Calculated properties

A (213) slab of tetragonal GaMnNi2 (I4/mmm) was studied in r²SCAN, where its E_surf equals 1.92 J m⁻².

A (103) slab of tetragonal RuTi2 (I4/mmm) was studied in r²SCAN, where its E_surf equals 2.36 J m⁻².